Relaxed structures from a DFT study of the reaction B(CH3)3(g) → B(CH3)2* + CH3* (dissociative adsorption; the two halves go to the two atoms of one dimer) at whichever two nearby dimer atoms give the lowest path (bare Si and bare Si) on clean Si(001)-2×1

They can include metastable forms, forms that only their symmetry keeps from distorting, and reference structures, such as a clean host or a free molecule. Many lattices were held, and may come from another functional. Learned potentials proposed many of the starting structures, and made any amorphous part.

A slab (1 B, 3 C, 41 H and 112 Si atoms), relaxed in r2SCAN+rVV10 with the first 64 atoms held:
157
Lattice="15.3748 0 0 0 15.3748 0 0 0 25" pbc="T T F"
H 1.922 0.789 6
H 5.766 0.789 6
H 9.609 0.789 6
H 13.453 0.789 6
H 1.922 3.055 6
H 5.766 3.055 6
H 9.609 3.055 6
H 13.453 3.055 6
H 1.922 4.633 6
H 5.766 4.633 6
H 9.609 4.633 6
H 13.453 4.633 6
H 1.922 6.899 6
H 5.766 6.899 6
H 9.609 6.899 6
H 13.453 6.899 6
H 1.922 8.476 6
H 5.766 8.476 6
H 9.609 8.476 6
H 13.453 8.476 6
H 1.922 10.742 6
H 5.766 10.742 6
H 9.609 10.742 6
H 13.453 10.742 6
H 1.922 12.32 6
H 5.766 12.32 6
H 9.609 12.32 6
H 13.453 12.32 6
H 1.922 14.586 6
H 5.766 14.586 6
H 9.609 14.586 6
H 13.453 14.586 6
Si 1.922 1.922 6.968
Si 5.766 1.922 6.968
Si 9.609 1.922 6.968
Si 13.453 1.922 6.968
Si 1.922 5.766 6.968
Si 5.766 5.766 6.968
Si 9.609 5.766 6.968
Si 13.453 5.766 6.968
Si 1.922 9.609 6.968
Si 5.766 9.609 6.968
Si 9.609 9.609 6.968
Si 13.453 9.609 6.968
Si 1.922 13.453 6.968
Si 5.766 13.453 6.968
Si 9.609 13.453 6.968
Si 13.453 13.453 6.968
Si 0 1.922 8.327
Si 3.844 1.922 8.327
Si 7.687 1.922 8.327
Si 11.531 1.922 8.327
Si 0 5.766 8.327
Si 3.844 5.766 8.327
Si 7.687 5.766 8.327
Si 11.531 5.766 8.327
Si 0 9.609 8.327
Si 3.844 9.609 8.327
Si 7.687 9.609 8.327
Si 11.531 9.609 8.327
Si 0 13.453 8.327
Si 3.844 13.453 8.327
Si 7.687 13.453 8.327
Si 11.531 13.453 8.327
Si 3.861 0.003 9.679
Si 11.549 -0.001 9.676
Si 15.319 0 9.671
Si 3.907 3.845 9.68
Si 7.667 3.843 9.68
Si 11.583 3.846 9.686
Si 15.352 3.842 9.686
Si 3.867 7.685 9.686
Si 7.65 7.697 9.704
Si 11.542 7.691 9.697
Si 15.315 7.685 9.678
Si 3.901 11.532 9.673
Si 7.664 11.529 9.679
Si 11.583 11.528 9.679
Si 15.355 11.529 9.682
Si 7.627 15.372 9.678
Si 1.893 0.002 10.934
Si 9.586 0.007 10.933
Si 1.951 3.845 10.935
Si 9.624 3.867 10.945
Si 1.894 7.685 10.936
Si 1.95 11.529 10.933
Si 9.629 11.523 10.937
Si 9.601 7.713 11.003
Si 5.735 0.009 11.13
Si 13.435 0.001 11.116
Si 13.472 3.843 11.142
Si 5.793 3.85 11.136
Si 5.746 7.683 11.141
Si 13.433 7.666 11.134
Si 5.781 11.534 11.126
Si 13.47 11.515 11.131
Si 9.56 13.449 12.237
Si 1.923 1.922 12.259
Si 9.601 1.93 12.253
Si 1.924 5.765 12.263
Si 9.626 5.77 12.298
Si 1.924 9.608 12.258
Si 9.593 9.662 12.345
Si 1.921 13.453 12.254
Si 5.767 1.93 12.542
Si 13.457 1.906 12.535
Si 5.753 9.611 12.532
Si 13.469 9.59 12.535
Si 5.754 13.464 12.524
Si 13.485 13.451 12.509
Si 5.776 5.763 12.556
Si 13.436 5.754 12.562
Si 11.45 13.415 13.731
Si 0.107 1.811 13.792
Si 7.794 1.835 13.792
Si 3.739 2.033 13.794
Si 11.426 1.995 13.775
Si 3.741 5.658 13.797
Si 11.404 5.681 13.814
Si 0.103 5.867 13.791
Si 7.798 5.855 13.833
Si 0.114 9.489 13.795
Si 11.483 9.481 13.845
Si 7.752 9.608 13.806
Si 3.735 9.715 13.79
Si 3.736 13.35 13.784
Si 7.779 13.533 13.753
Si 0.114 13.56 13.794
Si 2.853 0.004 14.521
Si 10.464 0.002 14.51
Si 0.99 3.841 14.526
Si 8.722 3.84 14.543
Si 2.855 7.685 14.531
Si 0.986 11.524 14.524
Si 10.593 11.457 14.628
Si 8.226 11.582 14.977
Si 10.867 7.595 15.055
Si 8.347 7.746 15.114
Si 10.947 3.808 15.218
Si 3.211 11.534 15.242
Si 8.255 15.36 15.217
Si 0.629 0 15.254
Si 3.214 3.843 15.253
Si 0.631 7.677 15.255
C 7.588 11.713 16.736
H 6.51 11.902 16.683
B 9.63 7.716 16.754
H 9.314 5.458 17.049
H 9.966 9.983 16.962
H 7.753 10.797 17.303
H 8.052 12.552 17.261
C 9.532 6.372 17.608
C 9.851 9.07 17.56
H 10.464 6.192 18.157
H 10.76 8.973 18.166
H 9.022 9.241 18.258
H 8.734 6.494 18.351

A slab (1 B, 3 C, 41 H and 112 Si atoms), relaxed in r2SCAN+rVV10 with the first 64 atoms held:
157
Lattice="15.3748 0 0 0 15.3748 0 0 0 25" pbc="T T F"
H 1.922 0.789 6
H 5.766 0.789 6
H 9.609 0.789 6
H 13.453 0.789 6
H 1.922 3.055 6
H 5.766 3.055 6
H 9.609 3.055 6
H 13.453 3.055 6
H 1.922 4.633 6
H 5.766 4.633 6
H 9.609 4.633 6
H 13.453 4.633 6
H 1.922 6.899 6
H 5.766 6.899 6
H 9.609 6.899 6
H 13.453 6.899 6
H 1.922 8.476 6
H 5.766 8.476 6
H 9.609 8.476 6
H 13.453 8.476 6
H 1.922 10.742 6
H 5.766 10.742 6
H 9.609 10.742 6
H 13.453 10.742 6
H 1.922 12.32 6
H 5.766 12.32 6
H 9.609 12.32 6
H 13.453 12.32 6
H 1.922 14.586 6
H 5.766 14.586 6
H 9.609 14.586 6
H 13.453 14.586 6
Si 1.922 1.922 6.968
Si 5.766 1.922 6.968
Si 9.609 1.922 6.968
Si 13.453 1.922 6.968
Si 1.922 5.766 6.968
Si 5.766 5.766 6.968
Si 9.609 5.766 6.968
Si 13.453 5.766 6.968
Si 1.922 9.609 6.968
Si 5.766 9.609 6.968
Si 9.609 9.609 6.968
Si 13.453 9.609 6.968
Si 1.922 13.453 6.968
Si 5.766 13.453 6.968
Si 9.609 13.453 6.968
Si 13.453 13.453 6.968
Si 0 1.922 8.327
Si 3.844 1.922 8.327
Si 7.687 1.922 8.327
Si 11.531 1.922 8.327
Si 0 5.766 8.327
Si 3.844 5.766 8.327
Si 7.687 5.766 8.327
Si 11.531 5.766 8.327
Si 0 9.609 8.327
Si 3.844 9.609 8.327
Si 7.687 9.609 8.327
Si 11.531 9.609 8.327
Si 0 13.453 8.327
Si 3.844 13.453 8.327
Si 7.687 13.453 8.327
Si 11.531 13.453 8.327
Si 3.876 0 9.692
Si 7.645 0 9.689
Si 15.325 0.001 9.674
Si 3.89 3.841 9.669
Si 7.647 3.847 9.67
Si 11.571 3.844 9.684
Si 15.35 3.844 9.684
Si 3.875 7.686 9.684
Si 7.644 7.689 9.687
Si 11.563 7.69 9.671
Si 15.328 7.69 9.671
Si 3.895 11.533 9.673
Si 7.671 11.522 9.696
Si 11.564 11.528 9.705
Si 15.345 11.534 9.689
Si 11.562 15.372 9.678
Si 1.9 0 10.938
Si 1.944 3.843 10.938
Si 9.602 3.835 10.931
Si 1.903 7.69 10.932
Si 9.615 7.691 10.937
Si 1.945 11.536 10.936
Si 9.608 15.35 10.944
Si 9.617 11.501 11.003
Si 13.445 0.002 11.124
Si 5.765 3.836 11.116
Si 13.465 3.843 11.131
Si 5.753 7.682 11.144
Si 13.443 7.704 11.114
Si 5.775 11.535 11.124
Si 13.464 11.553 11.149
Si 5.761 15.37 11.152
Si 9.556 5.765 12.239
Si 1.923 1.921 12.264
Si 9.6 1.913 12.251
Si 1.921 5.77 12.257
Si 1.922 9.612 12.255
Si 9.592 9.552 12.346
Si 9.628 13.446 12.295
Si 1.923 13.454 12.267
Si 5.767 1.929 12.543
Si 13.459 1.923 12.532
Si 5.754 5.741 12.529
Si 13.485 5.782 12.507
Si 5.749 9.62 12.53
Si 13.471 9.616 12.533
Si 5.774 13.442 12.553
Si 13.436 13.48 12.56
Si 11.45 5.816 13.727
Si 0.104 1.811 13.796
Si 11.427 1.848 13.767
Si 3.74 2.032 13.796
Si 7.796 2.015 13.789
Si 3.735 5.655 13.791
Si 7.78 5.675 13.761
Si 0.111 5.882 13.793
Si 0.115 9.509 13.789
Si 7.748 9.611 13.803
Si 3.732 9.724 13.791
Si 11.486 9.738 13.846
Si 3.741 13.344 13.799
Si 7.796 13.359 13.827
Si 11.404 13.548 13.811
Si 0.101 13.574 13.795
Si 2.863 0.001 14.532
Si 8.713 0.003 14.538
Si 0.979 3.844 14.522
Si 10.479 3.848 14.504
Si 2.856 7.689 14.519
Si 0.984 11.545 14.527
Si 10.589 7.768 14.632
Si 8.223 7.637 14.975
Si 10.878 11.628 15.046
Si 8.353 11.471 15.107
Si 10.937 0.044 15.216
Si 3.201 3.846 15.248
Si 8.272 3.853 15.225
Si 0.639 0.003 15.257
Si 0.633 7.696 15.251
Si 3.207 11.533 15.255
H 6.526 7.306 16.703
C 7.599 7.526 16.741
B 9.631 11.514 16.743
H 9.976 9.252 16.976
H 9.309 13.776 17.005
H 8.087 6.71 17.281
H 7.745 8.457 17.288
C 9.859 10.171 17.564
C 9.537 12.872 17.576
H 10.471 13.067 18.116
H 10.768 10.276 18.169
H 9.031 10.005 18.264
H 8.745 12.759 18.328

A slab (1 B, 3 C, 41 H and 112 Si atoms), relaxed in r2SCAN+rVV10 with the first 64 atoms held:
157
Lattice="15.3748 0 0 0 15.3748 0 0 0 25" pbc="T T F"
H 1.922 0.789 6
H 5.766 0.789 6
H 9.609 0.789 6
H 13.453 0.789 6
H 1.922 3.055 6
H 5.766 3.055 6
H 9.609 3.055 6
H 13.453 3.055 6
H 1.922 4.633 6
H 5.766 4.633 6
H 9.609 4.633 6
H 13.453 4.633 6
H 1.922 6.899 6
H 5.766 6.899 6
H 9.609 6.899 6
H 13.453 6.899 6
H 1.922 8.476 6
H 5.766 8.476 6
H 9.609 8.476 6
H 13.453 8.476 6
H 1.922 10.742 6
H 5.766 10.742 6
H 9.609 10.742 6
H 13.453 10.742 6
H 1.922 12.32 6
H 5.766 12.32 6
H 9.609 12.32 6
H 13.453 12.32 6
H 1.922 14.586 6
H 5.766 14.586 6
H 9.609 14.586 6
H 13.453 14.586 6
Si 1.922 1.922 6.968
Si 5.766 1.922 6.968
Si 9.609 1.922 6.968
Si 13.453 1.922 6.968
Si 1.922 5.766 6.968
Si 5.766 5.766 6.968
Si 9.609 5.766 6.968
Si 13.453 5.766 6.968
Si 1.922 9.609 6.968
Si 5.766 9.609 6.968
Si 9.609 9.609 6.968
Si 13.453 9.609 6.968
Si 1.922 13.453 6.968
Si 5.766 13.453 6.968
Si 9.609 13.453 6.968
Si 13.453 13.453 6.968
Si 0 1.922 8.327
Si 3.844 1.922 8.327
Si 7.687 1.922 8.327
Si 11.531 1.922 8.327
Si 0 5.766 8.327
Si 3.844 5.766 8.327
Si 7.687 5.766 8.327
Si 11.531 5.766 8.327
Si 0 9.609 8.327
Si 3.844 9.609 8.327
Si 7.687 9.609 8.327
Si 11.531 9.609 8.327
Si 0 13.453 8.327
Si 3.844 13.453 8.327
Si 7.687 13.453 8.327
Si 11.531 13.453 8.327
Si 3.875 0 9.69
Si 7.648 0 9.691
Si 15.328 0 9.673
Si 3.89 3.842 9.67
Si 7.648 3.845 9.672
Si 11.57 3.843 9.686
Si 15.347 3.844 9.685
Si 3.876 7.686 9.686
Si 7.649 7.688 9.692
Si 11.564 7.69 9.675
Si 15.328 7.688 9.672
Si 3.892 11.532 9.673
Si 7.661 11.529 9.683
Si 11.566 11.531 9.697
Si 15.341 11.532 9.691
Si 11.564 15.372 9.679
Si 1.901 0 10.938
Si 1.944 3.844 10.936
Si 9.601 3.848 10.935
Si 1.903 7.687 10.934
Si 9.619 7.697 10.949
Si 1.942 11.533 10.935
Si 9.607 11.519 10.971
Si 9.613 15.363 10.952
Si 5.76 0.002 11.147
Si 13.449 0.001 11.122
Si 5.766 3.84 11.118
Si 13.462 3.844 11.137
Si 5.755 7.679 11.144
Si 13.445 7.695 11.118
Si 5.773 11.53 11.121
Si 13.457 11.538 11.153
Si 1.924 1.922 12.262
Si 9.604 1.924 12.257
Si 1.924 5.767 12.26
Si 9.579 5.769 12.251
Si 1.921 9.609 12.258
Si 9.601 9.6 12.3
Si 9.626 13.443 12.289
Si 1.922 13.452 12.264
Si 5.767 1.931 12.543
Si 13.46 1.918 12.533
Si 5.77 5.742 12.538
Si 13.472 5.778 12.523
Si 5.758 9.615 12.53
Si 13.457 9.602 12.543
Si 5.761 13.444 12.538
Si 13.449 13.472 12.55
Si 0.106 1.812 13.793
Si 11.433 1.835 13.773
Si 3.74 2.032 13.795
Si 7.793 2.031 13.794
Si 3.744 5.651 13.79
Si 7.804 5.688 13.767
Si 11.439 5.814 13.75
Si 0.11 5.877 13.794
Si 0.109 9.502 13.793
Si 7.779 9.577 13.777
Si 11.435 9.611 13.803
Si 3.738 9.717 13.787
Si 3.74 13.342 13.796
Si 7.781 13.391 13.802
Si 11.424 13.549 13.804
Si 0.104 13.565 13.797
Si 2.865 0 14.528
Si 8.706 0.024 14.535
Si 0.982 3.843 14.526
Si 10.504 3.832 14.518
Si 2.863 7.683 14.52
Si 0.985 11.535 14.529
Si 10.696 7.688 14.926
Si 10.791 11.576 14.888
Si 8.288 7.63 14.997
Si 8.315 11.477 15.062
Si 10.932 0.029 15.209
Si 3.206 3.845 15.25
Si 8.29 3.859 15.225
Si 0.64 7.689 15.25
Si 0.641 0.002 15.251
Si 3.211 11.527 15.25
H 6.445 7.362 16.606
C 7.515 7.567 16.712
B 9.379 11.564 16.76
H 9.893 9.336 16.991
H 9.088 13.825 16.957
H 7.635 8.509 17.248
H 7.955 6.762 17.307
C 9.442 12.954 17.513
C 9.788 10.262 17.566
H 10.445 13.191 17.887
H 10.73 10.422 18.104
H 9.023 10.075 18.332
H 8.795 12.857 18.397

A slab (1 B, 3 C, 41 H and 112 Si atoms), relaxed in r2SCAN+rVV10 with the first 64 atoms held:
157
Lattice="15.3748 0 0 0 15.3748 0 0 0 25" pbc="T T F"
H 1.922 0.789 6
H 5.766 0.789 6
H 9.609 0.789 6
H 13.453 0.789 6
H 1.922 3.055 6
H 5.766 3.055 6
H 9.609 3.055 6
H 13.453 3.055 6
H 1.922 4.633 6
H 5.766 4.633 6
H 9.609 4.633 6
H 13.453 4.633 6
H 1.922 6.899 6
H 5.766 6.899 6
H 9.609 6.899 6
H 13.453 6.899 6
H 1.922 8.476 6
H 5.766 8.476 6
H 9.609 8.476 6
H 13.453 8.476 6
H 1.922 10.742 6
H 5.766 10.742 6
H 9.609 10.742 6
H 13.453 10.742 6
H 1.922 12.32 6
H 5.766 12.32 6
H 9.609 12.32 6
H 13.453 12.32 6
H 1.922 14.586 6
H 5.766 14.586 6
H 9.609 14.586 6
H 13.453 14.586 6
Si 1.922 1.922 6.968
Si 5.766 1.922 6.968
Si 9.609 1.922 6.968
Si 13.453 1.922 6.968
Si 1.922 5.766 6.968
Si 5.766 5.766 6.968
Si 9.609 5.766 6.968
Si 13.453 5.766 6.968
Si 1.922 9.609 6.968
Si 5.766 9.609 6.968
Si 9.609 9.609 6.968
Si 13.453 9.609 6.968
Si 1.922 13.453 6.968
Si 5.766 13.453 6.968
Si 9.609 13.453 6.968
Si 13.453 13.453 6.968
Si 0 1.922 8.327
Si 3.844 1.922 8.327
Si 7.687 1.922 8.327
Si 11.531 1.922 8.327
Si 0 5.766 8.327
Si 3.844 5.766 8.327
Si 7.687 5.766 8.327
Si 11.531 5.766 8.327
Si 0 9.609 8.327
Si 3.844 9.609 8.327
Si 7.687 9.609 8.327
Si 11.531 9.609 8.327
Si 0 13.453 8.327
Si 3.844 13.453 8.327
Si 7.687 13.453 8.327
Si 11.531 13.453 8.327
Si 3.863 0.002 9.681
Si 11.55 0.001 9.679
Si 15.32 0 9.674
Si 3.904 3.843 9.678
Si 7.669 3.844 9.682
Si 11.586 3.846 9.687
Si 15.355 3.843 9.683
Si 3.864 7.686 9.685
Si 7.639 7.69 9.692
Si 11.545 7.688 9.689
Si 15.312 7.686 9.68
Si 3.903 11.532 9.675
Si 7.669 11.53 9.683
Si 11.585 11.528 9.683
Si 15.355 11.53 9.683
Si 7.628 15.373 9.68
Si 1.895 0.001 10.935
Si 1.951 3.844 10.936
Si 1.892 7.686 10.936
Si 1.951 11.531 10.934
Si 9.633 11.523 10.949
Si 9.586 15.371 10.935
Si 9.628 3.857 10.95
Si 9.591 7.701 10.971
Si 5.738 0.004 11.135
Si 13.434 0 11.121
Si 5.789 3.842 11.131
Si 13.478 3.842 11.138
Si 5.744 7.688 11.139
Si 13.427 7.68 11.137
Si 5.784 11.539 11.128
Si 13.474 11.523 11.135
Si 1.925 1.922 12.262
Si 9.605 1.921 12.254
Si 1.921 5.765 12.263
Si 9.626 5.777 12.288
Si 1.92 9.609 12.26
Si 9.6 9.62 12.301
Si 9.58 13.45 12.251
Si 1.924 13.453 12.259
Si 5.767 1.926 12.544
Si 13.461 1.91 12.535
Si 5.76 5.759 12.539
Si 13.45 5.759 12.549
Si 5.759 9.617 12.532
Si 13.456 9.603 12.544
Si 5.77 13.461 12.538
Si 13.471 13.455 12.524
Si 0.108 1.81 13.795
Si 7.795 1.817 13.795
Si 3.74 2.029 13.797
Si 11.431 2.003 13.772
Si 3.738 5.657 13.797
Si 11.425 5.673 13.803
Si 7.781 5.819 13.802
Si 0.105 5.866 13.795
Si 0.107 9.495 13.797
Si 7.779 9.645 13.78
Si 11.434 9.605 13.804
Si 3.738 9.718 13.789
Si 3.743 13.349 13.787
Si 11.438 13.412 13.752
Si 7.804 13.524 13.767
Si 0.111 13.558 13.793
Si 2.856 -0.001 14.527
Si 10.491 0.013 14.521
Si 0.989 3.839 14.53
Si 8.72 3.818 14.537
Si 2.858 7.688 14.527
Si 0.988 11.526 14.529
Si 10.78 7.641 14.884
Si 10.705 11.532 14.929
Si 8.296 11.588 15.003
Si 8.302 7.738 15.062
Si 10.947 3.815 15.209
Si 3.215 11.534 15.243
Si 8.275 15.359 15.225
Si 3.214 3.842 15.254
Si 0.634 7.681 15.251
Si 0.632 15.371 15.253
H 6.445 11.817 16.607
C 7.523 11.656 16.716
B 9.378 7.648 16.752
H 9.084 5.387 16.952
H 9.901 9.875 16.987
H 7.679 10.73 17.272
H 7.933 12.489 17.293
C 9.449 6.257 17.502
C 9.793 8.948 17.56
H 10.458 6.017 17.859
H 10.734 8.784 18.097
H 9.028 9.137 18.327
H 8.818 6.354 18.398

A slab (1 B, 3 C, 41 H and 112 Si atoms), relaxed in r2SCAN+rVV10 with the first 64 atoms held:
157
Lattice="15.3748 0 0 0 15.3748 0 0 0 25" pbc="T T F"
H 1.922 0.789 6
H 5.766 0.789 6
H 9.609 0.789 6
H 13.453 0.789 6
H 1.922 3.055 6
H 5.766 3.055 6
H 9.609 3.055 6
H 13.453 3.055 6
H 1.922 4.633 6
H 5.766 4.633 6
H 9.609 4.633 6
H 13.453 4.633 6
H 1.922 6.899 6
H 5.766 6.899 6
H 9.609 6.899 6
H 13.453 6.899 6
H 1.922 8.476 6
H 5.766 8.476 6
H 9.609 8.476 6
H 13.453 8.476 6
H 1.922 10.742 6
H 5.766 10.742 6
H 9.609 10.742 6
H 13.453 10.742 6
H 1.922 12.32 6
H 5.766 12.32 6
H 9.609 12.32 6
H 13.453 12.32 6
H 1.922 14.586 6
H 5.766 14.586 6
H 9.609 14.586 6
H 13.453 14.586 6
Si 1.922 1.922 6.968
Si 5.766 1.922 6.968
Si 9.609 1.922 6.968
Si 13.453 1.922 6.968
Si 1.922 5.766 6.968
Si 5.766 5.766 6.968
Si 9.609 5.766 6.968
Si 13.453 5.766 6.968
Si 1.922 9.609 6.968
Si 5.766 9.609 6.968
Si 9.609 9.609 6.968
Si 13.453 9.609 6.968
Si 1.922 13.453 6.968
Si 5.766 13.453 6.968
Si 9.609 13.453 6.968
Si 13.453 13.453 6.968
Si 0 1.922 8.327
Si 3.844 1.922 8.327
Si 7.687 1.922 8.327
Si 11.531 1.922 8.327
Si 0 5.766 8.327
Si 3.844 5.766 8.327
Si 7.687 5.766 8.327
Si 11.531 5.766 8.327
Si 0 9.609 8.327
Si 3.844 9.609 8.327
Si 7.687 9.609 8.327
Si 11.531 9.609 8.327
Si 0 13.453 8.327
Si 3.844 13.453 8.327
Si 7.687 13.453 8.327
Si 11.531 13.453 8.327
Si 7.627 -0.001 9.684
Si 11.543 0.001 9.684
Si 15.315 0.002 9.678
Si 3.892 3.84 9.667
Si 7.665 3.846 9.677
Si 11.59 3.845 9.679
Si 15.352 3.843 9.683
Si 3.864 7.69 9.681
Si 7.632 7.69 9.681
Si 11.555 7.688 9.675
Si 15.318 7.687 9.675
Si 3.911 11.534 9.681
Si 7.68 11.525 9.699
Si 11.575 11.525 9.697
Si 15.359 11.533 9.686
Si 3.869 15.372 9.689
Si 1.946 3.842 10.934
Si 9.633 3.837 10.932
Si 1.895 7.69 10.934
Si 9.594 7.706 10.931
Si 1.956 11.536 10.937
Si 1.894 15.372 10.937
Si 9.578 15.356 10.946
Si 9.636 11.513 10.995
Si 13.427 0.01 11.128
Si 5.773 3.828 11.107
Si 13.476 3.842 11.139
Si 5.742 7.703 11.133
Si 13.434 7.686 11.124
Si 5.791 11.544 11.142
Si 13.476 11.542 11.137
Si 5.746 15.357 11.15
Si 9.624 5.78 12.226
Si 1.919 1.922 12.258
Si 9.608 1.919 12.261
Si 1.918 5.766 12.254
Si 1.925 9.611 12.258
Si 9.584 9.569 12.332
Si 1.93 13.455 12.27
Si 9.575 13.451 12.294
Si 5.754 1.923 12.53
Si 13.448 1.923 12.55
Si 5.722 5.75 12.489
Si 13.461 5.769 12.536
Si 5.767 9.624 12.547
Si 13.478 9.608 12.525
Si 13.461 13.472 12.537
Si 5.806 13.446 12.584
Si 7.755 5.788 13.685
Si 0.105 1.816 13.795
Si 7.773 1.803 13.784
Si 3.733 2.026 13.79
Si 11.416 2.034 13.801
Si 3.729 5.655 13.789
Si 11.425 5.681 13.772
Si 0.109 5.875 13.793
Si 0.115 9.506 13.792
Si 7.77 9.646 13.83
Si 3.74 9.724 13.794
Si 11.483 9.695 13.812
Si 3.754 13.346 13.8
Si 11.432 13.436 13.779
Si 0.107 13.568 13.798
Si 7.837 13.469 13.862
Si 0.99 3.844 14.526
Si 8.684 3.812 14.494
Si 2.857 7.693 14.518
Si 0.985 11.539 14.533
Si 2.857 15.37 14.531
Si 10.486 0.036 14.556
Si 10.658 7.704 14.612
Si 8.295 7.667 14.982
Si 10.857 11.563 15.041
Si 8.352 11.532 15.124
Si 8.259 0.003 15.241
Si 3.215 3.842 15.25
Si 10.895 3.866 15.232
Si 0.635 7.689 15.249
Si 0.631 0.005 15.255
Si 3.209 11.534 15.251
H 6.577 7.168 16.66
C 7.632 7.452 16.727
B 9.603 11.482 16.767
H 9.919 9.208 16.922
H 9.683 13.761 17.065
H 8.165 6.657 17.255
H 7.709 8.373 17.305
C 9.831 10.111 17.541
C 9.721 12.823 17.623
H 10.751 10.179 18.134
H 9.011 9.933 18.249
H 10.655 12.815 18.198
H 8.896 12.86 18.347

A slab (1 B, 3 C, 41 H and 112 Si atoms), relaxed in r2SCAN+rVV10 with the first 64 atoms held:
157
Lattice="15.3748 0 0 0 15.3748 0 0 0 25" pbc="T T F"
H 1.922 0.789 6
H 5.766 0.789 6
H 9.609 0.789 6
H 13.453 0.789 6
H 1.922 3.055 6
H 5.766 3.055 6
H 9.609 3.055 6
H 13.453 3.055 6
H 1.922 4.633 6
H 5.766 4.633 6
H 9.609 4.633 6
H 13.453 4.633 6
H 1.922 6.899 6
H 5.766 6.899 6
H 9.609 6.899 6
H 13.453 6.899 6
H 1.922 8.476 6
H 5.766 8.476 6
H 9.609 8.476 6
H 13.453 8.476 6
H 1.922 10.742 6
H 5.766 10.742 6
H 9.609 10.742 6
H 13.453 10.742 6
H 1.922 12.32 6
H 5.766 12.32 6
H 9.609 12.32 6
H 13.453 12.32 6
H 1.922 14.586 6
H 5.766 14.586 6
H 9.609 14.586 6
H 13.453 14.586 6
Si 1.922 1.922 6.968
Si 5.766 1.922 6.968
Si 9.609 1.922 6.968
Si 13.453 1.922 6.968
Si 1.922 5.766 6.968
Si 5.766 5.766 6.968
Si 9.609 5.766 6.968
Si 13.453 5.766 6.968
Si 1.922 9.609 6.968
Si 5.766 9.609 6.968
Si 9.609 9.609 6.968
Si 13.453 9.609 6.968
Si 1.922 13.453 6.968
Si 5.766 13.453 6.968
Si 9.609 13.453 6.968
Si 13.453 13.453 6.968
Si 0 1.922 8.327
Si 3.844 1.922 8.327
Si 7.687 1.922 8.327
Si 11.531 1.922 8.327
Si 0 5.766 8.327
Si 3.844 5.766 8.327
Si 7.687 5.766 8.327
Si 11.531 5.766 8.327
Si 0 9.609 8.327
Si 3.844 9.609 8.327
Si 7.687 9.609 8.327
Si 11.531 9.609 8.327
Si 0 13.453 8.327
Si 3.844 13.453 8.327
Si 7.687 13.453 8.327
Si 11.531 13.453 8.327
Si 7.626 -0.001 9.684
Si 11.54 0.001 9.685
Si 15.313 0.002 9.678
Si 3.891 3.84 9.666
Si 7.664 3.846 9.676
Si 11.589 3.845 9.679
Si 15.351 3.843 9.683
Si 3.863 7.69 9.68
Si 7.632 7.69 9.681
Si 11.554 7.688 9.675
Si 15.316 7.687 9.675
Si 3.909 11.534 9.681
Si 7.678 11.525 9.699
Si 11.574 11.525 9.697
Si 15.357 11.533 9.686
Si 3.868 15.372 9.689
Si 1.945 3.842 10.933
Si 9.632 3.837 10.933
Si 1.894 7.69 10.933
Si 9.594 7.706 10.931
Si 1.955 11.536 10.938
Si 1.892 15.372 10.936
Si 9.576 15.356 10.947
Si 9.634 11.513 10.995
Si 13.425 0.01 11.129
Si 5.772 3.828 11.107
Si 13.474 3.843 11.139
Si 5.74 7.702 11.132
Si 13.432 7.687 11.126
Si 5.789 11.544 11.141
Si 13.475 11.543 11.138
Si 5.745 15.357 11.151
Si 9.624 5.78 12.227
Si 1.918 1.922 12.258
Si 9.606 1.919 12.261
Si 1.916 5.766 12.253
Si 1.924 9.61 12.259
Si 9.584 9.569 12.331
Si 9.572 13.449 12.296
Si 1.927 13.455 12.27
Si 5.753 1.922 12.53
Si 5.721 5.749 12.488
Si 13.458 5.769 12.537
Si 5.764 9.623 12.545
Si 13.474 9.61 12.527
Si 13.458 13.473 12.539
Si 13.446 1.923 12.55
Si 5.804 13.446 12.585
Si 7.754 5.786 13.686
Si 0.104 1.816 13.794
Si 7.771 1.8 13.785
Si 3.732 2.026 13.79
Si 11.414 2.035 13.801
Si 3.727 5.656 13.787
Si 11.424 5.683 13.774
Si 0.107 5.875 13.791
Si 0.114 9.507 13.792
Si 7.767 9.641 13.825
Si 3.738 9.724 13.794
Si 11.479 9.701 13.815
Si 3.751 13.348 13.8
Si 11.428 13.438 13.781
Si 0.105 13.569 13.799
Si 7.835 13.467 13.864
Si 0.988 3.844 14.525
Si 8.681 3.81 14.495
Si 2.855 7.693 14.518
Si 0.983 11.54 14.533
Si 2.854 15.37 14.532
Si 10.478 0.038 14.554
Si 10.657 7.708 14.61
Si 8.295 7.665 14.981
Si 10.85 11.568 15.048
Si 8.345 11.525 15.121
Si 8.253 0.003 15.243
Si 3.212 3.843 15.248
Si 10.893 3.867 15.232
Si 0.633 7.689 15.247
Si 3.207 11.535 15.25
Si 0.627 0.006 15.258
H 6.602 7.124 16.676
C 7.643 7.459 16.731
B 9.59 11.476 16.767
H 9.95 9.207 16.917
H 9.582 13.754 17.084
H 8.215 6.707 17.281
H 7.677 8.399 17.282
C 9.841 10.106 17.538
C 9.671 12.813 17.632
H 10.756 10.192 18.135
H 9.022 9.908 18.242
H 10.613 12.842 18.192
H 8.857 12.807 18.369
